DFT results

Formula	Space group	System	Functional	Remark	Result
one Re atom on defect-free freestanding single-layer 1H-WS2	-	-	rev-vdW-DF2 on r²SCAN+rVV10 geometries	the same calculation in r2SCAN+rVV10 missed its lab check; a second code binds it more weakly	energy relative to the free atom (at the transition state for passing through) 0.83 eV
unsupported 3-cation-layer (111) slab cleaved from ferroelectric o-HfO2 (Pca21)	-	polar axis ∥ c, H2O adsorbed on both sides (4 per side per 45 Å² cell), the positive side losing 1 H⁺ per cell to the negative side	r²SCAN on r²SCAN+rVV10 geometries	not checked against measurements; some molecules are loosely bound and turn easily; sensitive to the arrangement of H	vacuum level at the polarization's positive face minus that at its negative face 0.87 eV
[Si(C2H4NO2)(OH)3](aq)	-	trigonal bipyramidal, singlet, ligand bound by 1 O on N and 1 carbonyl O, protonated at amide N; ligand, in any protonation state: acetohydroxamate	ωB97M-V/SMD//B3LYP-D4 with no outer waters	-	Wiberg bond order from Si to the ligand's O on N 0.59; Wiberg bond order from Si to the ligand's carbonyl O 0.38; lowest Wiberg bond order from Si to hydroxide 0.65; highest Wiberg bond order from Si to hydroxide 0.72
amorphous 5:1:6 indium-gallium-zinc oxide	-	In atom (bonded to 5 O at 2.07 to 2.20 Å), melt-quench model no. 1, without defects	DFT-r2SCAN	such values missed their lab check, which had only other elements; a learned potential made the glass	quadrupole coupling C_Q of ¹¹⁵In 179 MHz; field-gradient asymmetry η 0.46
bare α-Al2O3(0001)	-	Si atom (bonded to H and 3 C) of intact adsorbed SiHMe3, coverage 0.73 per nm²	r²SCAN ΔSCF on r²SCAN+rVV10 geometries	not checked against measurements; at best metastable, as a reacted form is lower	core-level Si 2p3/2 binding-energy shift (relative to Si bonded to H and 3 C in gaseous SiHMe3) 0.37 eV; initial-state part of the Si 2p3/2 shift (relative to Si bonded to H and 3 C in gaseous SiHMe3) 1.35 eV; final-state (screening) part of the Si 2p3/2 shift (relative to Si bonded to H and 3 C in gaseous SiHMe3) -0.98 eV
clean InAs(001) with the β2(2×4) reconstruction	-	reaction 2 As (top layer) → As2(g) + a dimer vacancy (desorption of a group V dimer) at the two atoms of one dimer (bare As and bare As), dimer of the uppermost layer, lateral cell area of 2.96 nm²	rev-vdW-DF2//r²SCAN+rVV10	not checked against measurements; for the first to leave a perfect terrace	reaction energy (to the separated products) 2.48 eV
rhodium metal (Rh)	Fm-3m, cubic	densely packed step exposing a triangular microfacet (step B) on the (111) facet, not reconstructed, height of one monolayer	RPBE on rescaled PBEsol geometries	the same calculation in r2SCAN+rVV10 missed its lab check	step formation energy per length (extrapolated to an isolated step from terraces 5.4 to 14.6 Å wide) 146.0 meV/Å
a-InZnO (In:Zn = 1:3)	-	O atom (bonded to 1 In and 3 Zn; 3.42 Å from the defect) at interstitial H (charge +1; as a hydroxyl; nearest metals Zn at 2.4 Å, Zn at 2.4 Å, Zn at 2.5 Å, Zn at 2.9 Å and Zn at 2.9 Å)	LAK on r²SCAN geometries	such values missed their lab check; a learned potential made the glass	quadrupole coupling C_Q of ¹⁷O 4.44 MHz
pentatitanium trisilicide (Ti5Si3)	P6_3/mcm, hexagonal	antisite–interstitial pair (Ti_Si + Si_i), lowest-energy structure identified	r²SCAN + dilute-defect thermodynamics with r²SCAN vibrations	not checked against measurements; uses lower magnetic states in which it wasn't relaxed	log10 of the equilibrium concentration per lattice site at 400 °C (stoichiometric crystal) -19.1; log10 of the equilibrium concentration per lattice site at 400 °C (0.2 at.% excess Si) -24.6; log10 of the equilibrium concentration per lattice site at 400 °C (0.2 at.% excess Ti) -15.7
a-GaZnO (Ga:Zn = 1:2)	-	Zn atom (neighbours O at 1.95, 1.97, 1.97 and 1.98 Å; nearest metal Zn at 2.85 Å; 3.56 Å from the defect) at interstitial H (charge 0; as H on metal; nearest metals Zn at 1.7 Å, Zn at 1.9 Å, Ga at 2.9 Å, Zn at 3.6 Å and Ga at 3.7 Å)	HSE06 on r²SCAN geometries	a learned potential made the glass; the structure isn't a minimum in HSE06; the isotropic part lacks core polarization; this form is never the stable one in HSE06	isotropic ⁶⁷Zn hyperfine coupling -3.5 MHz; principal ⁶⁷Zn hyperfine value (smallest in size) -3.2 MHz; principal ⁶⁷Zn hyperfine value (middle in size) -3.4 MHz; principal ⁶⁷Zn hyperfine value (largest in size) -4.0 MHz
ZrO2:(Gd,Ta) in the polar Pca2₁ phase, on 12.5% and 12.5% of cation sites respectively	-	stress-free, one Zr24Gd4Ta4O64 SQS, monodomain, 1 = long axis, 3 = polarization direction with fluorite as the nonpolar reference	DFT-r2SCAN	not checked against measurements	elastic constant C11 266 GPa; elastic constant C22 356 GPa; elastic constant C33 341 GPa; elastic constant C23 112 GPa; elastic constant C13 71 GPa; elastic constant C12 101 GPa
perovskite-type LaScO3	-	(111)-oriented film under 0% biaxial strain, Pnma phase	DD-PBE0 on r²SCAN+rVV10 geometries	not checked against measurements; functionals give different space groups	calculated band gap 6.02 eV
amorphous 4:1:1 indium-gallium-zinc oxide	-	O atom (neighbours In at 2.06 Å (which has 5 O), In at 2.12 Å (5 O), In at 2.14 Å (5 O); 2.24 Å from the defect) at an O vacancy (charge +2; the missing O was bonded to 4 In; nearest metals In at 2.3 Å, In at 2.3 Å, In at 2.5 Å, In at 2.6 Å and Ga at 3.7 Å)	LAK ΔSCF on r²SCAN geometries	not checked against measurements; a learned potential made the glass; without the cell's charged background, about 0.2 eV higher per unit of positive charge	core-level O 1s binding-energy shift (relative to its element's mean in the defect-free film) 0.09 eV
splitting of the germanium–hydrogen bond of GeH(SiH3)F–H (a cluster mimicking SiGe) by the OH⁻ anion in water	-	plus 3 explicit H2O, etchant conc. 1 M, proceeding associatively	ωB97M-V/SMD//B3LYP-D4	this method missed its lab check; ωB97M-V's barriers for Ge and SiGe are far above those from measured etch rates	gas-phase electronic part of the Gibbs energy barrier at 25 °C 115.3 kJ/mol; continuum solvation part of the Gibbs energy barrier at 25 °C -8.1 kJ/mol; zero-point part of the Gibbs energy barrier at 25 °C -9.4 kJ/mol; thermal enthalpy part of the Gibbs energy barrier at 25 °C -1.6 kJ/mol; entropic (-TΔS) part of the Gibbs energy barrier at 25 °C 2.4 kJ/mol
an isolated pair of neutral Si and Lu atoms	-	lowest electronic state found, relative to the separate atoms	scalar-relativistic ωB97M-V	not checked against measurements	interaction energy (0.6 Å apart) 773.2 eV; interaction energy (0.7 Å apart) 452.5 eV; interaction energy (0.8 Å apart) 282.6 eV; interaction energy (0.9 Å apart) 182.3 eV; interaction energy (1 Å apart) 117.6 eV; interaction energy (1.1 Å apart) 75.65 eV
Ta-substituted InGaZnO4 (R3m, 11.1% of the In sublattice, 1.4×10²¹ cm⁻³)	-	crystal with separate Ga and Zn layers, neutral dopants in a periodic supercell, undoped r2SCAN lattice parameters, without SOC	HSE06 on r²SCAN geometries	not checked against measurements	shift of the valence band edge on doping (aligned at the host's cores) 0.006 eV; spectral weight kept by the valence band edge 98 %; share of the valence band edge on Ta 0.1 %; shift of the conduction band edge on doping (aligned at the host's cores) -0.232 eV; spectral weight kept by the conduction band edge 97 %; share of the conduction band edge on Ta 2.1 %
gas-phase dissociative electron attachment e⁻ + TiCp(NH2) → TiCp⁻ + NH2	-	-	CCSD(T)//ωB97X-D3(BJ)	not checked against measurements; a ground state's spin is unsure	thermochemical threshold energy at 0 K 3.75 eV
amorphous InGaZnO4 (cooled at 270 K/ps)	-	O atom (neighbours Ga at 1.80 Å (which has 4 O), Zn at 1.94 Å (4 O), Zn at 1.96 Å (4 O); 2.43 Å from the defect) at interstitial H (charge 0; as H on metal; nearest metals Zn at 1.8 Å, Ga at 2.3 Å, Zn at 2.4 Å, Ga at 2.5 Å and Ga at 3.3 Å)	DFT-r2SCAN	a learned potential made the glass; the structure isn't a minimum in HSE06; this form is never the stable one in HSE06	isotropic ¹⁷O hyperfine coupling -33.1 MHz; principal ¹⁷O hyperfine value (smallest in size) -18.1 MHz; principal ¹⁷O hyperfine value (middle in size) -18.3 MHz; principal ¹⁷O hyperfine value (largest in size) -63.0 MHz
5-layer stack of WSe2 in AbA BcB CaC AbA BaB stacking	-	atomic planes listed from the bottom, A/B/C for anions and a/b/c for cations	DFT (LDA)	not checked against measurements	calculated band gap 0.93 eV
Mg/Hf co-substituted wurtzite AlN with cation-site fractions of 16.7% Mg and 16.7% Hf	-	(0001)-oriented film at -3% biaxial strain, single Al32Mg8Hf8N48 special quasirandom structure	r²SCAN+rVV10	-	effective coordination number of Al 3.9; mean bond length of Al 1.879 Å; effective coordination number of Mg 3.9; mean bond length of Mg 2.030 Å; effective coordination number of Hf 3.9; mean bond length of Hf 2.021 Å
Ti-O cleavage by aqueous HO2⁻ (O-O bond preserved) in a Ti(OH)3-OTi(OH)3 cluster representing TiO2	-	pathway with the entering group first bound to the metal, at 1 M etchant with 3 more explicit waters	r²SCAN-D4/SMD//B3LYP-D4	this method missed its lab check; includes the metal's uptake of water; the metal may hold too few waters; forms with a further bridge, which can be much lower, were left out	Gibbs energy of the reactant complex relative to the separated reactants (25 °C) -50.7 kJ/mol; Gibbs energy of the first transition state relative to the separated reactants (Ti-O forms, 25 °C) -25.4 kJ/mol; Gibbs energy of the first intermediate relative to the separated reactants (with the bond whole and a new group other than water on the metal, 25 °C) -33.6 kJ/mol; Gibbs energy of the second transition state relative to the separated reactants (H transfer, 25 °C) -42.1 kJ/mol; Gibbs energy of the second intermediate relative to the separated reactants (with the bond whole and a new group other than water on the metal, 25 °C) -65.9 kJ/mol; Gibbs energy of the third transition state relative to the separated reactants (Ti-O forms and 2 H transfers, 25 °C) -71.7 kJ/mol
isolated slab with 5 metal-atom layers built from bulk P21/c Hf0.5Zr0.5O2 in the (111) orientation	-	layered Hf/Zr ordering, 3 adsorbed H2O per face, 49 Å² surface cell	r²SCAN+rVV10	not checked against measurements; sensitive to the arrangement of H	mean cation Bader charge in cation layer 1 (counted from the face with the higher vacuum level) 2.67 e; mean cation Bader charge in cation layer 2 (counted from the face with the higher vacuum level) 2.66 e; mean cation Bader charge in cation layer 3 (counted from the face with the higher vacuum level) 2.66 e; mean cation Bader charge in cation layer 4 (counted from the face with the higher vacuum level) 2.67 e; mean cation Bader charge in cation layer 5 (counted from the face with the higher vacuum level) 2.67 e
a shorted capacitor of tetragonal (P4mm) PbTiO3 (001) between SrO-ended SrVO3(001) electrodes	-	17 cation planes thick, ending in TiO2, cubic perovskite SrVO3 strained to fit the film, abrupt single-domain model, planes counted from the interface that the polarization points away from	r²SCAN+rVV10	not checked against measurements	mean cation Bader charge in cation plane 13 2.30 e; mean cation Bader charge in cation plane 14 1.43 e; mean cation Bader charge in cation plane 15 2.29 e; mean cation Bader charge in cation plane 16 1.42 e; mean cation Bader charge in cation plane 17 2.27 e
methylated amorphous SiO2 (a model of SiOCH), with 2.8 Si-CH3 and 1.4 OH per nm²	-	MoCl5 adsorbed on a full inhibitor layer of (dimethylamino)trimethylsilane (bound by SiMe3(NMe2) + H* → SiC3H9* + C2H7N; 0.7 per nm²), 1.45 nm² cell	HSE06-D3(BJ)//r²SCAN+rVV10	not checked against measurements; one patch of a glass that a learned potential made; the slab may have a lower form	molecular adsorption energy (negative if bound) -0.75 eV